First-principles data

[DFT-PBEsol] SrGe4Se5 (#71): wavenumber of the lowest-lying optical phonon at the Brillouin zone centre (negative if imaginary) = -86.03 cm⁻¹
[DFT (LDA)] ZnAg3 (#221): wavenumber of the lowest-lying optical phonon at the Brillouin zone centre (negative if imaginary) = 109.6 cm⁻¹
[r2SCAN+D3(BJ)] ScSb3SeTe5 (#6): wavenumber of the lowest-lying optical phonon at the Brillouin zone centre (negative if imaginary) = 42.63 cm⁻¹
[DFT-PBEsol] TaRh2Al3 (#123): wavenumber of the lowest-lying optical phonon at the Brillouin zone centre (negative if imaginary) = 102.0 cm⁻¹
[PET-OMAD-S+D3(BJ) (machine-learned potential)] cubic perovskite RbMgCl3, -0.5% biaxial strain parallel to (110): wavenumber of the lowest-lying optical phonon at the Brillouin zone centre (negative if imaginary) = 73.36 cm⁻¹
[PET-MAD-S 1.6+D3(BJ) (machine-learned potential)] RbKO2 (C2/c), +2.25% uniaxial strain along [001]: wavenumber of the lowest-lying optical phonon at the Brillouin zone centre (negative if imaginary) = 67.34 cm⁻¹
[DFT (r2SCAN)] YTaAs (#139): wavenumber of the lowest-lying optical phonon at the Brillouin zone centre (negative if imaginary) = 118.5 cm⁻¹
[MACE-MPA-0 (machine-learned potential)] VRuIrGa (#216): wavenumber of the lowest-lying optical phonon at the Brillouin zone centre (negative if imaginary) = 164.7 cm⁻¹
[DFT (r2SCAN)] PbMg4SeTe4 (I4/mmm), at 6 GPa: wavenumber of the lowest-lying optical phonon at the Brillouin zone centre (negative if imaginary) = 34.43 cm⁻¹
[DFT-PBEsol] Ga5N3P2 (#160): wavenumber of the lowest-lying optical phonon at the Brillouin zone centre (negative if imaginary) = 60.43 cm⁻¹
[DFT (LDA)] CuGaAl (#216): wavenumber of the lowest-lying optical phonon at the Brillouin zone centre (negative if imaginary) = 195.9 cm⁻¹
[PET-OMat-S+D3(BJ) (machine-learned potential)] Cd2Zn3SSe4 (#160), (11-20) plane strained biaxially by -4.5%, remaining dimensions unchanged: wavenumber of the lowest-lying optical phonon at the Brillouin zone centre (negative if imaginary) = 14.07 cm⁻¹